Simulation summary

Calculations on a nanosheet of In₂GaSb₃S₉ with HSEsol (remark: doubtful) yield an EA of 4.44 eV. Calculations on a nanosheet of Ga₂SeS (+1% biaxial strain in its plane) with DFT-PBE yield an EA of 4.11 eV.